| Formula | Symmetry | Case | Method | Result |
|---|---|---|---|---|
| Cd2Ge2AsP3 | C2 | +1% uniaxial strain along [100] | PET-OMat-S (machine-learned potential) | energy difference ΔE with respect to the unstrained lattice 0.513 meV/atom; tension-positive uniaxial stress 0.694 GPa |
| CaLuS2 | R-3m, no. 166 | - | DFT-LDA | E_form -2.2 eV/atom |
| MnNiPtAl | F-43m, no. 216 | - | DFT (PBEsol) | magnetic moment 1.0 μB per atom |
| Cu3Au-type MnNi3 | - | +2% uniaxial strain parallel to [110] | r2SCAN meta-GGA | lowest optical phonon frequency at Γ (imaginary shown as negative) 204.0 1/cm |